Simulation summary

W2AlInO8 in #8 was studied in TM, where its formation energy equals -2.19 eV/atom.

Ta3Ge4Si2 in #21 was studied in DFT-PBEsol, where its formation energy equals -0.39 eV/atom.

Cs4H3Br in #47 was studied in DFT-r2SCAN, where its formation energy equals -0.70 eV/atom.

Ti4Ru4C3N in #107 was studied in vdW-DF-cx (remark: doubtful: it includes the strain energy of another functional's geometry), where its formation energy equals -0.79 eV/atom.

Within r2SCAN+SOC, Mg2ZnCd3S2Se4 in #1 (remark: doubtful: it includes the strain energy of another functional's geometry) is found to have a formation energy of -1.05 eV/atom.

Within DFT-PBEsol, Cd2HgZnTe3S in #25 is found to have a formation energy of -0.36 eV/atom.

Ga4BSb5 in R3m was studied in SevenNet-0 (machine-learned potential), where its formation energy equals 0.06 eV/atom.

MgHf2O5 in #63 was studied in DFT-PBEsol, where its formation energy equals -3.32 eV/atom.

ScNbIn in I4mm was studied in rev-vdW-DF2 (remark: doubtful: it includes the strain energy of another functional's geometry), where its formation energy equals -0.02 eV/atom.

CdAsO2Cl in P21/m was studied in r2SCAN+D4, where its formation energy equals -1.35 eV/atom.

Si2STeSe2 in #8 was studied in DFT (LDA) (remark: doubtful: it relaxed to a cell whose proportions differ from the given one's by over 8%), where its formation energy equals -0.34 eV/atom.

Within MACE-MPA-0 (machine-learned potential), IrCd2 in Fm-3m is found to have a formation energy of 0.29 eV/atom.

Within DFT-r2SCAN, CsBH4 in F-43m is found to have a formation energy of -0.46 eV/atom. When CsBH4 (Fm-3m) is measured, the formation enthalpy is -264 kJ/mol (298 K).

CaCuP in P63/mmc was studied in rev-vdW-DF2, where its formation energy equals -0.92 eV/atom.

Ba2Cu2In in #71 was studied in DFT-HSE06, where its formation energy equals -0.19 eV/atom.

Within DFT-PBEsol, Er4PSb3 in #65 is found to have a formation energy of -1.12 eV/atom.

Within r2SCAN+SOC, TaNbSSe3 in P3m1 (remark: doubtful: it includes the strain energy of another functional's geometry) is found to have a formation energy of -1.02 eV/atom.

TaNbW6 in #123 was studied in PET-OMat-S (machine-learned potential), where its formation energy equals -0.07 eV/atom.

ZrAl2Si in #139 was studied in DFT-PBEsol, where its formation energy equals -0.52 eV/atom.

Within MACE-MPA-0 (machine-learned potential), Y2RuNi in #123 is found to have a formation energy of -0.38 eV/atom.

YRuIrGa2 in #119 was studied in DFT-PBEsol, where its formation energy equals -0.55 eV/atom.

Within DFT-PBEsol, Ca2Pt3Sb in #166 is found to have a formation energy of -0.89 eV/atom.

Within DFT-PBEsol, cadmium indium oxide (CdIn2O4) in #111 is found to have a formation energy of -1.24 eV/atom.

Within DFT-r2SCAN, K2SO4 in I4/mmm is found to have a formation energy of -1.08 eV/atom. As measured, K2SO4 (Pnma) has a formation enthalpy of -2.123 eV/atom (298 K).

CsCl-type VRu was studied in DFT-HSE06, where its formation energy equals -0.34 eV/atom.

Within DFT-PBEsol, Zn4SSeTe2 in #121 is found to have a formation energy of -0.53 eV/atom.

Within MACE-MPA-0 (machine-learned potential), CuIn3P2Se2 in #115 is found to have a formation energy of -0.33 eV/atom.

Within PET-OMat-S+D3(BJ) (machine-learned potential), Ba2SrCaSe4 in Cmmm is found to have a formation energy of -2.02 eV/atom.

TiHfNbC3 in #44 was studied in DFT-PBEsol, where its formation energy equals -0.86 eV/atom.

PtNiAl2 in #225 was studied in mBEEF, where its formation energy equals -0.99 eV/atom.

Within DFT-r2SCAN, Ta2VC2Si in #107 is found to have a formation energy of -0.31 eV/atom.

Cu3Au-type VIr3 was studied in MACE-MPA-0 (machine-learned potential), where its formation energy equals -0.47 eV/atom.